Computed values

[r2SCAN+rVV10] a-SiO2 with F at an areal density of 4.1 × 10¹⁴ cm⁻², etch step (*O)SiF3 + NF3(g) → *ONF2 + SiF4(g) (NF3 breaking the last Si-O back bond; once the site has reacted with 1 HF), scission of the 1.61 Å bond at the Si with starting bonds Si-F 1.56, 1.57, 1.57 Å and Si-O 1.61 Å, in-plane cell area 1.45 nm² (remark: one patch of a glass that a learned potential made; one site of one small amorphous model; the surface is metastable, as it has a lower form): zero-point energy term ΔZPE in the reaction barrier from the adsorbed state = -0.03 eV, change in zero-point energy from the separated reactants to the transition state = -0.01 eV, ZPE correction to E_ads (before reaction) = 0.02 eV, zero-point vibrational energy (ZPVE) correction to the reaction energy, with reactants and products at infinite separation = 0.00 eV
[r2SCAN+rVV10] LaF3(0001), ligand transfer F* + AlCl2(CH3) → Cl* + AlFCl(CH3), which hands Cl to a top La atom (originally bonded to 9 F), 1.33 nm² cell (remark: other bonds change too): difference in zero-point energy between the transition state and the adsorbed state (TS minus adsorbed) = 0.00 eV, zero-point vibrational energy correction to the TS energy, with separated reactants as the zero of energy = 0.04 eV, ZPE(separated products) − ZPE(separated reactants) = 0.01 eV
[r2SCAN+rVV10] hydroxylated anatase TiO2(001) with 4.7 terminal OH/nm², reaction OH* + tBuOH → OtBu* + H2O (surface group's replacement), 1.28 nm² slab cell: ZPE shift of the forward reaction barrier, from the adsorbed state = -0.11 eV, ZPE correction to the apparent activation barrier, measured from the separated reactants = -0.09 eV, ΔZPE_ads before reaction = 0.02 eV, ZPE contribution to the overall reaction energy, with reactants and products both at infinite separation = -0.10 eV
[r2SCAN+rVV10] Si(100)-(2×1), with one Cl on each dimer atom, etch step (*Si)2(*SiCl)Si• + PF5(g) → (*Si)2(*SiCl)SiF + PF4(g) (the dangling bond taking F from PF5), 1.18 nm² cell: zero-point energy term ΔZPE in the reaction barrier from the adsorbed state = -0.07 eV, change in zero-point energy from the separated reactants to the transition state = -0.06 eV, ZPE correction to E_ads (before reaction) = 0 eV, zero-point vibrational energy (ZPVE) correction to the reaction energy, with reactants and products at infinite separation = -0.06 eV
[r2SCAN+rVV10] bare ZnS(110) (zinc-blende phase), etch step SOCl2(g) → Cl (on 1 Zn) + SOCl (on 1 S) (SOCl2 breaking its S-Cl bond), lateral cell area of 1.22 nm² (remark: the saddle may be that of another motion): difference in zero-point energy between the transition state and the adsorbed state (TS minus adsorbed) = -0.02 eV, zero-point vibrational energy correction to the TS energy, with separated reactants as the zero of energy = 0.00 eV
[r2SCAN+rVV10] β-Si3N4(0001) with 6.0 OH and 6.0 NH per nm², etch step (*N)2(*NH)Si(OH) + HF(g) + NH3(g) → (*N)(*NH)SiF(OH) + *NH + NH3(g) (HF breaking the Si-N back bond (to *N), with NH3 as the proton's relay), 1.50 nm² cell (remark: a proton is already shared or passed in the adsorbed state; the saddle covers only a later part of the step; the surface is metastable, as it has a lower form): zero-point energy term ΔZPE in the reaction barrier from the adsorbed state = -0.06 eV
[r2SCAN+rVV10] hydroxylated β-Ga2O3(010), with 5.8 terminal OH and 5.8 bridging OH per nm², etch step *Ga + *OH + HF(g) + H2O(g) → *Ga-F + H2O(g) + H2O(g) (HF turning OH into H2O, with H2O as the proton's relay), 1.37 nm² cell (remark: the saddle covers only a later part of the step): zero-point correction to the activation barrier (from the start of the path) = -0.06 eV, change in zero-point energy from the separated reactants to the transition state = 0.15 eV
[r2SCAN+rVV10] bare Ge(001)-2×1 surface, reaction Ge2H6(g) → Ge2H5* + H* (dissociative adsorption; Ge2H5 goes to the Sn atom and H to the Ge atom) at neighbouring atoms of two dimers in one row (bare Ge and bare Sn), 2.56 nm² slab cell: ZPE shift of the forward reaction barrier, from the adsorbed state = -0.10 eV, ZPE correction to the apparent activation barrier, measured from the separated reactants = -0.10 eV, ΔZPE_ads before reaction = 0.01 eV, ZPE(product) − ZPE(separated reactants) = -0.01 eV